DFT results

- bare Mo(110), reaction [C6H5N]H* + MoCp2H2 → [C6H5N]MoH(C5H5)2* + H2 (MoCp2H2 = bis(cyclopentadienyl)dihydridomolybdenum) at a full inhibitor layer of aniline (bound by aniline → C6H6N* + ½ H2; 2.6 per nm²), 1.54 nm² cell, gas at 10 Pa: transition-state theory on r2SCAN+rVV10 (remark: not checked against measurements; from a constrained structure, not a true saddle; the final products' energy is unknown; with estimated vibrations) log10 of the net turnover frequency in s⁻¹ at 150 °C, neglecting competing reactions -31.8, log10 of the net turnover frequency in s⁻¹ at 250 °C, neglecting competing reactions -26.0, log10 of the net turnover frequency in s⁻¹ at 350 °C, neglecting competing reactions -22.0
- amorphous HfO2 surface with an OH density of 6.7 nm⁻², reaction O-[C4H12NSi]* + Hf(NMe2)4 → O-Hf(NMe2)3* + [C4H12NSi]NMe2 (Hf(NMe2)4 = tetrakis(dimethylamido)hafnium) at a full inhibitor layer of bis(dimethylamino)dimethylsilane (bound by SiMe2(NMe2)2 + H* → SiC4H12N* + C2H7N; 1.7 per nm²), less one molecule per cell,, 1.19 nm² cell, gas at 10 Pa: transition-state theory on HSE06-D3(BJ)//r2SCAN+rVV10 (remark: not checked against measurements; from a constrained structure, not a true saddle; one patch of a glass that a learned potential made; other bonds change too; the separated products may be too high; with estimated vibrations) log10 of the net turnover frequency in s⁻¹ at 150 °C, neglecting competing reactions -10.7, log10 of the net turnover frequency in s⁻¹ at 250 °C, neglecting competing reactions -7.4, log10 of the net turnover frequency in s⁻¹ at 350 °C, neglecting competing reactions -7.0
- bare Co(0001), reaction Hf(NMe2)4 → Hf(NMe2)3* + NMe2* (Hf(NMe2)4 = tetrakis(dimethylamido)hafnium) at a full inhibitor layer of acetylacetone (enol) (bound by Hacac → C5H7O2* + ½ H2; 2.7 per nm²), less one molecule per cell,, 1.47 nm² cell, gas at 10 Pa: transition-state theory on rev-vdW-DF2//r2SCAN+rVV10 (remark: not checked against measurements; an unconfirmed saddle; the inhibitors move aside, over an unknown barrier; the product can fall back, so it assumes a further step that takes 1 s; with estimated vibrations) log10 of the net turnover frequency in s⁻¹ at 150 °C, neglecting competing reactions -11.5, log10 of the net turnover frequency in s⁻¹ at 250 °C, neglecting competing reactions -12.8, log10 of the net turnover frequency in s⁻¹ at 350 °C, neglecting competing reactions -13.7
- amorphous MoO3 with 4.1 OH/nm² (model of the native oxide on Mo), reaction Ru(EtCp)(NC4H4) → C11H12NRu* + H* (by C-H scission; Ru(EtCp)(NC4H4) = (ethylcyclopentadienyl)(pyrrolyl)ruthenium), 1.46 nm² cell, gas at 10 Pa: transition-state theory on rev-vdW-DF2//r2SCAN+rVV10 (remark: this method missed its lab check on sticking probabilities; an upper limit; from a constrained structure, not a true saddle; its electronic state is in doubt; one patch of a glass that a learned potential made; with estimated vibrations) log10 of the net turnover frequency in s⁻¹ at 150 °C, neglecting competing reactions -20.9, log10 of the net turnover frequency in s⁻¹ at 250 °C, neglecting competing reactions -16.8, log10 of the net turnover frequency in s⁻¹ at 350 °C, neglecting competing reactions -14.3, log10 of the net turnover frequency in s⁻¹ at 450 °C, neglecting competing reactions -12.6
- W(110) (clean surface), reaction MoCl5 → MoCl5* (between the inhibitors) at a full inhibitor layer of iodoethane (bound by EtI → C2H4* + I* + ½ H2; 2.7 per nm²), 1.48 nm² cell, gas at 10 Pa: transition-state theory on optB88-vdW//r2SCAN+rVV10 (remark: not checked against measurements; from a constrained structure, not a true saddle; the adsorbed precursor is ionized, so this holds only at about one per cell; the inhibitors move aside, over an unknown barrier; the product can fall back, so it assumes a further step that takes 1 s; the top may be a constrained point on the way into the layer; with estimated vibrations) log10 of the net turnover frequency in s⁻¹ at 250 °C, neglecting competing reactions 3.6, log10 of the net turnover frequency in s⁻¹ at 400 °C, neglecting competing reactions 0.5, log10 of the net turnover frequency in s⁻¹ at 550 °C, neglecting competing reactions -2.3
- amorphous SiO2 with 4.1 OH per nm², reaction Ru(tmm)(CO)3 → Ru(tmm)(CO)2* + CO (Ru(tmm)(CO)3 = tricarbonyl(trimethylenemethane)ruthenium) at a full inhibitor layer of tris(dimethylamino)(methyl)silane (bound by SiMe(NMe2)3 + H* → SiC5H15N2* + C2H7N; 1.4 per nm²), 1.45 nm² cell, gas at 10 Pa: transition-state theory on ωB97M-V//r2SCAN+rVV10 (remark: not checked against measurements; one patch of a glass that a learned potential made; the slab has a lower form; with estimated vibrations) log10 of the net turnover frequency in s⁻¹ at 150 °C, neglecting competing reactions -14.1, log10 of the net turnover frequency in s⁻¹ at 250 °C, neglecting competing reactions -11.8, log10 of the net turnover frequency in s⁻¹ at 350 °C, neglecting competing reactions -10.1
- amorphous Ta2O5 surface with an OH density of 4.7 nm⁻², reaction C5H13O3Si* + H2O → C5H14O3Si + OH* at a full inhibitor layer of trimethoxy(propyl)silane (bound by Si(nPr)(OMe)3 + H* → SiC5H13O2* + CH4O; 1.6 per nm²), 1.27 nm² cell, gas at 10 Pa: transition-state theory on ωB97M-V//r2SCAN+rVV10 (remark: r2SCAN+rVV10 missed its lab check on layers' densities and losses; one patch of a glass that a learned potential made; the loss may only thin the layer; the slab has a lower form) log10 of the net turnover frequency in s⁻¹ at 150 °C, neglecting competing reactions -8.7, log10 of the net turnover frequency in s⁻¹ at 250 °C, neglecting competing reactions -6.2, log10 of the net turnover frequency in s⁻¹ at 350 °C, neglecting competing reactions -5.0, log10 of the net turnover frequency in s⁻¹ at 450 °C, neglecting competing reactions -4.2
- bare TiN(100) slab, reaction [C4H10O3P]* + Ru(tmm)(CO)3 → [C4H10O3P]Ru(tmm)(CO)2* + CO (Ru(tmm)(CO)3 = tricarbonyl(trimethylenemethane)ruthenium) at a full inhibitor layer of butylphosphonic acid (bound by BuPO3H2 → PC4H10O3* + ½ H2; 5.6 per nm²), 1.78 nm² cell, gas at 10 Pa: transition-state theory on r2SCAN+rVV10 (remark: not checked against measurements; from a constrained structure, not a true saddle; its electronic state is in doubt; the final products' energy is unknown; with estimated vibrations) log10 of the net turnover frequency in s⁻¹ at 150 °C, neglecting competing reactions -108.1, log10 of the net turnover frequency in s⁻¹ at 250 °C, neglecting competing reactions -87.9, log10 of the net turnover frequency in s⁻¹ at 350 °C, neglecting competing reactions -74.1